DFT results

formula	symmetry	case	theory	remark	result
cation-first AlGaAs2/GaAs interface with GaAs under +1% strain	-	-	HSE06 with PBE spin-orbit shift and PBE potential alignment	positive if it keeps its carrier in the second material	VB offset 0.274 eV; CBO 0.275 eV
Mo3Ge4Si2	I4/mmm, No. 139	-	DFT (r2SCAN)	-	atomic volume 14.5 Å³ per atom
InOCl	Pmmn	-	hybrid DFT (HSE06)	-	calculated energy band gap 4.01 eV
BiSeI	P3m1, No. 156	-	r²SCAN+rVV10	-	net spin moment 0.00 μ_B/atom
GeO2 (framework type CAN) at T = 320 K and p = 6 bar	-	Cl2 alone	our DFT code (r²SCAN-D4)	-	−ΔH_ads 34.9 kJ/mol
ScZrF7	P4_2nm, No. 102	-	DFT (PBEsol)	-	net spin moment 0.00 μ_B/atom
LaIr3(221)	Pm-3m, No. 221	another cut	DFT (PBE)	-	surface energy per unit area 1.01 J/m2
AuInO2(10-10)	P6_3/mmc, No. 194	against: TiO2	band alignment (HSE06, as a correction to r²SCAN)	-	HSE06 electron barrier height Φ_e from rutile-phase TiO2 0.15 eV; energy barrier for hole transfer from rutile-phase TiO2 calculated with HSE06 -2.47 eV; lowest energy barrier for charge injection from rutile-phase TiO2 with the HSE06 hybrid functional -2.47 eV
CaSc2Se4	R-3m	-	HSE06+D3	-	formation energy per atom -2.02 eV atom⁻¹
BP–BAs alloy (40% BAs) doped with Ge to 10^16.8 cm⁻³, grown at 900 °C, anion share 0 and a hydrogen partial pressure of 10^−3 bar, with a post-growth anneal at 575 °C	-	-	our DFT code (r²SCAN)	in holes, at the solubility limit	base-10 logarithm of the doping limit per cm³ 17.86
KBaNiF7	P21/m	no spin	r²SCAN+U	-	calculated energy band gap 2.09 eV
magnesium-doped GaN with a dopant concentration of 10^17 cm⁻³, annealed at 800 °C after growth at 1350 °C, an anion share of 1 and a hydrogen partial pressure of 10^−2 bar	-	-	HSE (33% exact exchange)	hydrogen from H2 or its compound with the anion, whichever gives it the lower chemical potential	E_A − E_V 0.461 eV
MnAl12	Im-3	-	DFT (r2SCAN)	-	max. atomic moment 2.09 μB; μ_0M_s 0.00 T; absolute value of the spin polarization at E_F 0.0 %; min(E_non-FM) − E_FM -97 meV per magnetic atom
lucabindiite (KAs4O6Cl)	-	-	HSE06+D3	-	formation energy per atom -1.38 eV atom⁻¹
FeOCl	Pmmn, No. 59	-	r²SCAN+U+rVV10	-	net spin moment 0.00 μ_B/atom
ThOs2Si2	I4/mmm, No. 139	-	DFT (PBEsol)	-	calculated energy band gap 0.00 eV
cubic BN:Be (N_Be = 10^18.8 cm⁻³, T_growth = 900 °C, anion share = 0)	-	-	VASP (PBEsol with hybrid band edges)	an upper limit	log₁₀(p/cm⁻³) 0.0000
Ga4SbAs3	Pmc21	-	r²SCAN+rVV10	-	density 5.44 g/cm3; energy relative to the most stable decomposition products 23 meV atom⁻¹; E_coh 3.37 eV atom⁻¹
Si: the Si(001) surface with 1 Al and 2 O added, structure 3c1be5	-	-	our DFT code (PBEsol)	-	energy change from the start 0.16 eV
Li4TeI2	R-3m	(0001) surface	r²SCAN+rVV10	-	ionisation energy 6.19 eV
Sr2HgBr6	R-3, No. 148	-	DFT (r2SCAN)	-	largest principal effective mass of holes 7.43 m_e; splitting between the top two valence bands at the VBM 0.07 eV; minimum energy separation to the next conduction band for states near the CBM 3.10 eV; minimum VB1–VB2 splitting over states near the VBM 0.00 eV; abs(E_c↑ − E_c↓) 0.00 eV; absolute VBM offset between spin channels 0.00 eV
TiC on 2.1 nm HfO2 and 0.5 nm SiO2, oxygen plane with 3 vacant, contact plane with 4 vacant, second plane with 3 N	-	-	PBEsol rigid separation	-	work of separation 9.74 J/m2
KGe2N3	Cmc2_1, No. 36	-	DFT (r2SCAN)	-	shallow-donor binding energy in the hydrogenic effective-mass approximation 40.01 meV; donor Bohr radius 18.1 angstrom; effective static dielectric constant seen by a point charge 9.9
LuSI	Pmmn, No. 59	-	r²SCAN+rVV10	-	formation energy per atom -2.00 eV atom⁻¹
hydrogen at 280 °C in tungsten with 8 ppm added zirconium	-	-	DFT (PBE)	-	diffusion barrier 0.159 eV; binding energy to the trapping centre 0.268 eV
KRu2P2(001)	I4/mmm, No. 139	-	DFT (PBE)	-	E_vac − E_F 1.32 eV
Na2Cu4S3	C2/m, No. 12	-	hybrid DFT (HSE06)	-	calculated energy band gap 0.78 eV
LiBiMgCl6	P312, No. 149	-	r²SCAN+rVV10	-	electron density-of-states effective mass 2.02 m_e; electron effective mass in the lightest direction 1.07 m_e; effective electron mass m_n* in the direction of largest mass 10.8 m_e; vertical energy gap from the conduction band edge to the next band up 0.47 eV; m*_DOS,h 2.37 m_e; lowest hole effective mass in any crystal direction 1.32 m_e
LiAlTiO4	P4122	-	r²SCAN+rVV10	-	net spin moment 0.00 μ_B/atom
NiGeSb	P2_1/c, No. 14	-	DFT (r2SCAN)	-	calculated energy band gap 0.00 eV
AlN: AlN with 1 Ge, 1 O and 1 H added, and 1 Al and 2 N removed, structure ae5b60	-	-	DFT (r2SCAN)	-	energy change from the start -1.17 eV
TbBS3	Pna2_1, No. 33	-	DFT (r2SCAN)	-	formation energy per atom -1.44 eV atom⁻¹